Computed values

Ta2CrGe3C6 (P3m1) by r2SCAN → D(E) averaged from about 0.4 eV below to about 0.4 eV above EF 0.262 states/eV per atom, spin polarisation in the vicinity of the Fermi level 2.74 %, Voigt–Reuss–Hill shear modulus 93.82 GPa, VRH Young's modulus 240.0 GPa, elastic stiffness coefficient c11 354.5 GPa, elastic stiffness coefficient c12 105.0 GPa
La3Ag3Bi4 (I-43d) by PBEsol → average volume per atom 27.0 Å³ per atom
CuMn3Ag2 (Pm) by HSE06 → theoretical bandgap energy 0.00 eV
Sb3S3O2 (I4/mmm), under biaxial strain of -4.5% in the (001) plane by SevenNet-0+D3(BJ) (machine-learned potential) → average volume per atom 18.1 Å³ per atom
V2MoSe6 (P-6m2), +2% strain applied along the [11-20] axis by SOGGA → maximum local spin moment 0.834 μ_B
TiTcNiAl (F-43m) by RPA@r²SCAN → formation energy per atom -0.55 eV/atom
Ba2AuNiSb2 (P-6m2) by HSE06 → theoretical bandgap energy 0.00 eV
Mg4MnCd3S4Te4 (Cm), +4.5% strain applied along the [010] axis by HSE06 → net magnetization 0.31 μB/atom